## LaZnPO (P4/nmm)
r²SCAN results
net magnetic moment μ: 0.0 μB/atom